HSE06 on r2SCAN geometries run on amorphous In-Ga oxide (In:Ga = 1:2), O atom (bonded to 3 Ga; 3.06 Å from the defect) at an O vacancy with one H 2.3 Å away (charge -1; as H on metal; the missing O was bonded to 1 In and 3 Ga; the metals nearest to the vacant site are Ga at 1.6 Å, Ga at 1.7 Å, Ga at 2.3 Å, In at 2.7 Å and Ga at 3.3 Å) (remark: such values missed their lab check; a learned potential made the glass; metals trap two of the electrons, and in HSE06 such forms are almost never as stable as charge +1) finished: quadrupole coupling C_Q of ¹⁷O = 5.75 MHz
LAK on r2SCAN geometries run on a-InGaZnO (In:Ga:Zn = 2:1:2), O atom (bonded to 1 In and 3 Zn; 3.07 Å from the defect) at an O vacancy with one H 3.2 Å away (charge -1; as H on metal; the missing O was bonded to 1 In, 1 Ga and 2 Zn; the metals nearest to the vacant site are Ga at 1.5 Å, In at 1.9 Å, Zn at 2.2 Å, In at 3.0 Å and In at 3.6 Å) (remark: such values missed their lab check; a learned potential made the glass; metals trap two of the electrons, and in HSE06 such forms are almost never as stable as charge +1) finished: quadrupole coupling C_Q of ¹⁷O = -1.41 MHz
HSE06 on r2SCAN geometries run on a-InGaZnO (In:Ga:Zn = 5:1:6), O atom (bonded to 1 Ga and 2 Zn; 3.63 Å from the defect) at interstitial H (charge -1; as a hydroxyl; nearest metals Zn at 2.4 Å, Zn at 2.4 Å, In at 2.6 Å, In at 2.7 Å and Ga at 3.1 Å) (remark: such values missed their lab check; a learned potential made the glass; it may ionize in a larger cell; metals trap two of the electrons, and in HSE06 such forms are almost never as stable as charge +1) finished: quadrupole coupling C_Q of ¹⁷O = 4.50 MHz
LAK on r2SCAN geometries run on a-InGaZnO (In:Ga:Zn = 3:2:1), O atom (bonded to 1 In and 2 Ga; to 2 In and 2 Ga without the defect; 3.31 Å from the defect) at an O vacancy holding two H (charge +2; as one H on metal and a hydroxyl; the missing O was bonded to 2 In, 1 Ga and 1 Zn; nearest metals Zn at 1.8 Å, Ga at 1.9 Å, In at 2.8 Å, In at 2.8 Å and In at 3.2 Å) (remark: such values missed their lab check; a learned potential made the glass) finished: quadrupole coupling C_Q of ¹⁷O = 3.68 MHz
r2SCAN meta-GGA run on non-crystalline In-Zn oxide of metal composition In:Zn = 1:2, O atom (bonded to 2 In and 2 Zn; 2.78 Å from the defect) at an O vacancy (charge 0; the missing O was bonded to 5 Zn; nearest metals Zn at 1.7 Å, Zn at 1.8 Å, Zn at 2.0 Å, Zn at 2.1 Å and Zn at 2.5 Å) (remark: such values missed their lab check; a learned potential made the glass; it may ionize in a larger cell) finished: quadrupole coupling C_Q of ¹⁷O = -1.55 MHz, field-gradient asymmetry η = 0.77
r2SCAN meta-GGA run on non-crystalline Ga-Zn oxide of metal composition Ga:Zn = 5:1, O atom (bonded to 3 Ga; 2.78 Å from the defect) at an O vacancy (charge +2; the missing O was bonded to 3 Ga; nearest metals Ga at 2.2 Å, Ga at 2.5 Å, Ga at 2.6 Å, Ga at 3.1 Å and Zn at 3.1 Å) (remark: such values missed their lab check; a learned potential made the glass) finished: quadrupole coupling C_Q of ¹⁷O = 4.33 MHz, field-gradient asymmetry η = 0.51
HSE06 on r2SCAN geometries run on amorphous In-Ga oxide (In:Ga = 1:5), O atom (bonded to 1 In and 3 Ga; to 1 In and 2 Ga without the defect; 2.97 Å from the defect) at interstitial H (charge -1; as a hydroxyl; nearest metals Ga at 2.3 Å, Ga at 2.5 Å, Ga at 2.6 Å, Ga at 2.7 Å and Ga at 2.9 Å) (remark: such values missed their lab check; a learned potential made the glass; metals trap two of the electrons, and in HSE06 such forms are almost never as stable as charge +1; includes a lasting rearrangement of the glass) finished: quadrupole coupling C_Q of ¹⁷O = 3.96 MHz
LAK on r2SCAN geometries run on amorphous In-Ga-Zn oxide (In:Ga:Zn = 1:2:1), O atom (bonded to 3 In; 1.58 Å from the defect) at interstitial H (charge +1; as a hydroxyl; nearest metals Ga at 2.3 Å, Ga at 2.6 Å, In at 2.7 Å, Ga at 2.8 Å and In at 3.0 Å) (remark: such values missed their lab check; a learned potential made the glass; the sign means little, as η is near 1) finished: quadrupole coupling C_Q of ¹⁷O = -2.25 MHz
r2SCAN meta-GGA run on non-crystalline In-Zn oxide of metal composition In:Zn = 5:1, O atom (bonded to 3 In and 1 Zn at 2.05 to 2.28 Å), defect-free, quenched sample 6 (remark: such values missed their lab check; a learned potential made the glass) finished: quadrupole coupling C_Q of ¹⁷O = 2.48 MHz, field-gradient asymmetry η = 0.55
LAK on r2SCAN geometries run on a-InGaZnO (In:Ga:Zn = 4:1:1), O atom (bonded to 2 In, 1 Ga and 1 Zn; 2.82 Å from the defect) at interstitial H (charge -1; as a hydroxyl; nearest metals In at 2.6 Å, In at 2.7 Å, In at 2.8 Å, Zn at 3.2 Å and In at 3.2 Å) (remark: such values missed their lab check; a learned potential made the glass; it may ionize in a larger cell; metals trap two of the electrons, and in HSE06 such forms are almost never as stable as charge +1) finished: quadrupole coupling C_Q of ¹⁷O = 2.46 MHz
HSE06 on r2SCAN geometries run on non-crystalline Ga-Zn oxide of metal composition Ga:Zn = 2:1, O atom (bonded to 2 Ga and 1 Zn; 3.78 Å from the defect) at interstitial H (charge +1; as a hydroxyl; nearest metals Zn at 2.3 Å, Ga at 2.4 Å, Zn at 2.5 Å, Ga at 2.7 Å and Ga at 3.2 Å) (remark: such values missed their lab check; a learned potential made the glass; includes a lasting rearrangement of the glass; the sign means little, as η is near 1) finished: quadrupole coupling C_Q of ¹⁷O = 5.15 MHz
LAK on r2SCAN geometries run on a-InGaZnO (In:Ga:Zn = 2:3:1), O atom (bonded to 1 In and 2 Ga; 3.68 Å from the defect) at an O vacancy (charge +2; the missing O was bonded to 2 In, 1 Ga and 1 Zn; nearest metals In at 2.3 Å, Zn at 2.3 Å, In at 2.9 Å, Ga at 2.9 Å and Ga at 3.4 Å) (remark: such values missed their lab check; a learned potential made the glass) finished: quadrupole coupling C_Q of ¹⁷O = 4.02 MHz
HSE06 on r2SCAN geometries run on non-crystalline In-Zn oxide of metal composition In:Zn = 2:1, O atom (bonded to 4 In at 2.09 to 2.35 Å) (the lower in coupling of 2 such), defect-free, quenched sample 7 (remark: such values missed their lab check; a learned potential made the glass) finished: quadrupole coupling C_Q of ¹⁷O = -2.53 MHz
r2SCAN meta-GGA run on non-crystalline In-Ga oxide of metal composition In:Ga = 3:1, O atom (bonded to 3 In; 3.60 Å from the defect) at interstitial H (charge +1; as a hydroxyl; nearest metals Ga at 2.4 Å, In at 2.6 Å, In at 2.7 Å, In at 2.8 Å and In at 3.1 Å) (remark: such values missed their lab check; a learned potential made the glass; the sign means little, as η is near 1) finished: quadrupole coupling C_Q of ¹⁷O = -4.78 MHz, field-gradient asymmetry η = 0.99
r2SCAN meta-GGA run on amorphous In2O3, O atom (bonded to 4 In; 2.60 Å from the defect) at an O vacancy holding two H (charge +2; as one H on metal and a hydroxyl; the missing O was bonded to 4 In; nearest metals In at 2.1 Å, In at 2.1 Å, In at 2.4 Å, In at 2.6 Å and In at 3.5 Å) (remark: such values missed their lab check; a learned potential made the glass) finished: quadrupole coupling C_Q of ¹⁷O = 2.23 MHz, field-gradient asymmetry η = 0.44
HSE06 on r2SCAN geometries run on a-InGaZnO (In:Ga:Zn = 1:3:6), O atom (bonded to 4 Zn at 1.87 to 2.03 Å), defect-free, quenched sample 5 (remark: such values missed their lab check; a learned potential made the glass) finished: quadrupole coupling C_Q of ¹⁷O = -2.41 MHz